First-principles data

formula & symmetry & case & method & remark & result & lab value \\
\hline
vanadium tungsten oxide (VWO5) & P-1, #2 & - & r2SCAN+U & - & theoretical least direct gap 1.78 eV & - \\
BaCeO3 & Pnma & ion: O, by: vacancy, directions: 1 & a search for hops corrected in HSE06 (with a learned potential, which alone relaxed some or all structures) & - & migration barrier for O by vacancies along the easiest path, by HSE06 0.35 eV & - \\
barium scandium zirconium carbide (BaSc2Zr2C3) & P2_1/m, #11 & - & PBEsol & - & net moment 0.00 μB/atom & - \\
BaClF15Pd7 & Pm, #6 & (1 1 0) surface & r2SCAN & may be polar & surface energy 0.47 J/m2 & - \\
yttrium iridium oxide (Y2IrO6) & P2_1/c, #14 & - & HSE06 & - & theoretical least direct gap 1.85 eV; theoretical band gap with spin-orbit coupling 1.74 eV & - \\
B4CoGa3O12 & R32, #155 & - & r2SCAN & - & volume 8.4 Å³/atom & - \\
As3CdGa3HgSe2 & Cc, #9 & - & r2SCAN & - & density 6.00 g/cm³; energy above competing phases 32 meV/atom; cohesive energy 2.83 eV/atom & - \\
BP (boron phosphide) & P4_2/mnm, #136 & - & r2SCAN+rVV10 & - & energy of formation -0.34 eV/atom & BP (cubic, F-43m): formation enthalpy = -27.6 kcal/mol, or -0.598 eV/atom (298 K) \\
lanthanum titanium niobium nitride (LaTi3NbN5) & Pmmn, #59 & (0 0 1) surface & PBEsol & - & work function 1.65 eV & - \\
yttrium germanide (Y27Ge53) & C2, #5 & - & r2SCAN & - & energy of formation -0.65 eV/atom & - \\
MnGe & P63/mmc & - & r2SCAN & - & energy of formation -0.12 eV/atom & - \\
Ge3In2O12Sr3 garnet & - & - & HSE06 & - & theoretical least direct gap 4.52 eV & - \\